Calculated properties

According to transition-state theory on optB88-vdW//r2SCAN+rVV10, the reaction O-H* + Ru(EtCp)2 → O-Ru(EtCp)* + EtCpH (Ru(EtCp)2 = bis(ethylcyclopentadienyl)ruthenium) at a full inhibitor layer of (dimethylamino)trimethylsilane (bound by SiMe3(NMe2) + H* → SiC3H9* + C2H7N; 0.7 per nm²) on methylated amorphous SiO$_2$ with 2.8 × 10¹⁴ Si-CH$_3$/cm² and 1.4 × 10¹⁴ OH/cm² (SiOCH model) (supercell area 1.45 nm², p$_{gas}$ = 10 Pa) (remark: not checked against measurements; one patch of a glass that a learned potential made; the slab may have a lower form; with estimated vibrations) has a log10 of net reaction events per site per second at 150 °C, disregarding competing reactions of -20.3, a log10 of net reaction events per site per second at 250 °C, disregarding competing reactions of -15.6 and a log10 of net reaction events per site per second at 350 °C, disregarding competing reactions of -12.5.